Calculated properties

- As4S4 [C2/c]: r2SCAN+D4 net moment 0.00 μB/atom
- orthorhombic ordered Sr0.8Ca0.2Cl2 [Immm]: r2SCAN+rVV10 shear modulus 15 GPa, Young's modulus 40 GPa
- Ti2VPd [P4/mmm]: r²SCAN largest atomic moment 1.28 μB, magnetisation 0.00 T, size of the spin polarisation at Fermi level 0.00 %, lead of parallel spins over the best other order -17 meV per magnetic atom
- hexagonal Se4Ti3(21-30) slab [P6_3/m]: r²SCAN work function 4.74 eV
- orthorhombic CrO4U [Pbcn]: r2SCAN+U net moment 0.67 μB/atom
- Li4AgF5 [C2/m]: r²SCAN density 3.92 g/cm³, energy above competing phases 52 meV/atom, cohesive energy 4.07 eV/atom
- orthorhombic O10P2SrV2 [Fdd2]: r2SCAN+U (remark: the magnetic order is undecided) net moment 0.13 μB/atom
- orthorhombic Au2Rb6Se(015) slab [Immm]: r2SCAN+rVV10 work function 1.82 eV
- monoclinic SSeSi [P2_1/c]: r2SCAN+rVV10 energy of formation -0.62 eV/atom
- K2PbIn2O6 [C2/m]: r²SCAN shear modulus 39 GPa, Young's modulus 100 GPa
- triclinic AsSSi [P-1]: r2SCAN+rVV10 net moment 0.00 μB/atom
- ThCr2Si2-type KNi2Se2 [I4/mmm]: r²SCAN density 5.17 g/cm³, energy above competing phases 40 meV/atom, cohesive energy 3.67 eV/atom, states at Fermi level 0.55 per eV per atom